Computed values

Calculations on Cr replacing Al in ordered Ga0.125Al0.875N (space group Cm) (ordered-alloy cell, site 4b, N coordination number 4, mean interatomic distance to these N atoms 1.89 Å) with r²SCAN yield a d_min(Cr–N), q = +3 of 1.75 Å, an off-center distance of the Cr dopant, charge state +3 of 0.01 Å, a d_min(Cr–N), q = +1 of 1.87 Å, an off-center distance of the Cr dopant, charge state +1 of 0.02 Å, a d_min(Cr–N), q = 0 of 1.95 Å and an off-center distance of the Cr dopant, charge state 0 of 0.06 Å. With DD-RSH-CAM, we obtain for Cr replacing B in h-BN a d_min(Cr–N), q = -2 of 1.96 Å and an off-center distance of the Cr dopant, charge state -2 of 1.19 Å. With r²SCAN, we obtain for Cr replacing Si in beta-Si3N4 (space group P6_3/m) a d_min(Cr–N), q = 0 of 1.80 Å, an off-center distance of the Cr dopant, charge state 0 of 0.07 Å, a d_min(Cr–N), q = -1 of 1.89 Å, an off-center distance of the Cr dopant, charge state -1 of 0.12 Å, a d_min(Cr–N), q = -2 of 1.94 Å and an off-center distance of the Cr dopant, charge state -2 of 0.05 Å. With DD-RSH-CAM, we obtain for interstitial Cr in InAl7N8 (space group Cm) (an ordered alloy) a d_min(Cr–N), q = +3 of 1.99 Å, a d_min(Cr–N), q = +2 of 2.09 Å and a d_min(Cr–N), q = +1 of 1.99 Å. Calculations on Cr replacing Al in YAl3N4 (space group Cm) (alloy with ordered site occupancy, 2a crystallographic site with 4 adjacent nitrogen atoms, 1.95 Å away on average) with DD-RSH-CAM yield a d_min(Cr–N), q = -1 of 2.04 Å and an off-center distance of the Cr dopant, charge state -1 of 0.10 Å. With HSE06, we obtain for Cr replacing Al in ordered Sc0.125Al0.875N (space group Cm) (alloy with ordered site occupancy, 2a crystallographic site with 4 adjacent nitrogen atoms, 1.91 Å away on average) a d_min(Cr–N), q = +2 of 1.77 Å, an off-center distance of the Cr dopant, charge state +2 of 0.01 Å, a d_min(Cr–N), q = +1 of 1.83 Å, an off-center distance of the Cr dopant, charge state +1 of 0.05 Å, a d_min(Cr–N), q = 0 of 1.94 Å and an off-center distance of the Cr dopant, charge state 0 of 0.11 Å. With DD-RSH-CAM, we obtain for Cr on Al's site in wurtzite AlN (space group P63mc) a d_min(Cr–N), q = -2 of 2.14 Å and an off-center distance of the Cr dopant, charge state -2 of 0.09 Å. With HSE06, we obtain for Cr at an interstitial site in orthorhombic Ta3N5 a d_min(Cr–N), q = +6 of 1.67 Å, a d_min(Cr–N), q = +3 of 2.05 Å, a d_min(Cr–N), q = +2 of 2.16 Å and a d_min(Cr–N), q = +1 of 2.07 Å.